Task: estimate the RPBE result for F<sub>2</sub> on an otherwise clean Pd(111) surface (coverage 0.95 per nm², reacted: split into 2 × F (on Pd), 1 F-F bond opened) (remark: the same calculation in r2SCAN+rVV10 missed its lab check).
Answer: reactive adsorption energy from the gas (negative if exothermic) -3.80 eV

Q: What does HSE06 on r2SCAN geometries give for an O atom (bonded to 1 In and 2 Ga; 2.91 Å from the defect) at an O vacancy holding one H (charge -1; as H on metal; the missing O was bonded to 1 In and 3 Ga; nearest metals Ga at 1.7 Å, Ga at 1.9 Å, Ga at 2.2 Å, In at 2.5 Å and Ga at 3.4 Å) in amorphous In-Ga oxide (In:Ga = 1:2) (remark: such values missed their lab check; a learned potential made the glass; it may ionize in a larger cell; metals trap two of the electrons, and in HSE06 such forms are almost never as stable as charge +1; the sign means little, as η is near 1)?
A: The quadrupole coupling C_Q of ¹⁷O is 4.93 MHz.

Q: What does r2SCAN-D4/SMD//B3LYP-D4 with no outer waters give for the formation of [Hg(C<sub>2</sub>H<sub>8</sub>N<sub>2</sub>)<sub>2</sub>]²⁺ from [Hg(C<sub>2</sub>H<sub>8</sub>N<sub>2</sub>)(H<sub>2</sub>O)<sub>3</sub>]²⁺ and C<sub>2</sub>H<sub>8</sub>N<sub>2</sub> with release of 3 H<sub>2</sub>O in aqueous solution (ligand, in any protonation state: ethylenediamine) (remark: the same calculation in ωB97M-V/SMD missed its lab check; the method's mean absolute error on like measurements is 10.1 log units)?
A: The log10 of the binding constant at 25 °C is 17.1.

Task: estimate the r2SCAN ΔSCF on r2SCAN+rVV10 geometries result for a Nb atom (bonded to 5 O, and to O of the surface) of intact adsorbed Nb(OEt)5 on surface-hydroxylated (0001) α-Al<sub>2</sub>O<sub>3</sub> (areal density of bridging OH = 15.3 nm⁻²) (coverage 0.73 per nm²) (remark: its lab check passed, but had no case like this; its calibration, in a metal, may not carry over; less sure, as electrons probably drifted into a level that the hole pulls down; less sure for a transition metal in a compound).
Answer: core-level Nb 3d5/2 binding energy (from the vacuum level of the adsorbate-free surface, calibrated to one measured line) 211.44 eV

Task: estimate the rev-vdW-DF2 result for a bilayer of MoSiGeN4 (N-Si-N-Mo-N-Ge-N from the bottom) on MoSiGeN4 (N-Ge-N-Mo-N-Si-N from the bottom) in AbBcBbA AcCbCcA stacking (sites lettered from the bottom, anions in capitals) (remark: not checked against measurements).
Answer: energy relative to AbBcBbA BaAcAaB stacking 84.97 meV per unit cell and interlayer spacing between the facing atomic planes 3.489 Å

Q: What does r2SCAN ΔSCF give for a pair made of a lithium interstitial defect and tin incorporated on the hafnium sublattice in monoclinic hafnium dioxide (P2<sub>1</sub>/c, #14) (charge +1, atom: Sn with 7 O at 2.05 to 2.53 Å and 1 Li at 2.41 Å, part of the defect) (remark: such values missed their lab check, which had only other elements)?
A: The core-level Sn 3d binding-energy shift (relative to Sn on Hf's site at charge 0) is 0.24 eV, the initial-state part of the Sn 3d shift (relative to Sn on Hf's site at charge 0) is 0.25 eV and the final-state (screening) part of the Sn 3d shift (relative to Sn on Hf's site at charge 0) is -0.01 eV.

Task: estimate the optB88-vdW//rev-vdW-DF2 result for the reaction Al(C2H5)2(Cp)* → Al(C2H5)2* + (Cp)* on Al/Cu-terminated η2-CuAl(001) (axes b < c < a) (remark: this method puts whole depositions too far uphill; an adsorbate's ring lies on the surface, and has nearly left its metal).
Answer: reaction energy (each species adsorbed separately) -0.30 eV

Q: What does DFT-r2SCAN give for F bound to the N vacancy in niobium mononitride (P-6m2, #187) (F next to 6 Nb and 8 N)?
A: The Bader charge of F is -0.82 e and the Bader volume of F is 8.6 Å³.

Task: estimate the LAK ΔSCF on r2SCAN geometries result for a Zn atom (neighbours O at 1.93, 1.96 and 2.05 Å; H at 1.64 Å; nearest metal In at 2.91 Å; 1.64 Å from the defect) at an O vacancy holding two H (charge 0; as two H on metals; the missing O was bonded to 3 In and 1 Zn; nearest metals In at 2.0 Å, Zn at 2.1 Å, In at 2.2 Å, In at 2.3 Å and Zn at 3.6 Å) in amorphous InGaZnO_x (In/Ga/Zn molar ratio 2/1/2) (remark: not checked against measurements; a learned potential made the glass).
Answer: core-level Zn 2p binding-energy shift (relative to its element's mean in the defect-free film) 0.28 eV

Q: What does r2SCAN on r2SCAN+rVV10 geometries give for a surface O atom (bonded to Ga and In, and to In of the adsorbate; 2.0 Å below the adsorbate-free surface's top heavy atom; one of 2 alike) beside the adsorbed product of the step O-InCl2* + H2O → O-InCl(OH)* + HCl (earlier: InCl3 monomer binds at O-H and loses Cl as HCl) on a-InGaZnO<sub>4</sub> (6.9 OH/nm²) (coverage 0.86 per nm²) (remark: one small patch, and a learned potential made the glass; the surface is metastable, as it has a lower form; the product may have lower forms)?
A: The Bader charge of O (ground state) is -1.26 e, the Bader charge of O (with the core hole, counting its charge) is -0.78 e and the range of the initial-state O 1s shifts over the like atoms (highest less lowest) is 0.12 eV.

Q: What does HISS give for W_Hf near the interface of monolayer WSe<sub>2</sub> capped with amorphous HfO<sub>2</sub> (1.8 Å into the amorphous HfO2 from interface 1, at a site bonded to 5 O) (remark: one site in one model; includes a wider rearrangement of the stack; the same calculation in HSE06 missed its lab check)?
A: The transition level above valence band of monolayer WSe2 (+2/+1) is 0.27 eV and the transition level above valence band of monolayer WSe2 (+1/0) is 1.39 eV.

Task: estimate the r2SCAN-D4//ωB97X-D3(BJ) result for the product complex of the gas-phase protolysis NbCp(CO)4 + N2H4 → Nb(NH2NH)(CO)4 + CpH (singlet) (remark: not checked against measurements).
Answer: enthalpy at 298 K relative to the separated reactants 100.0 kJ/mol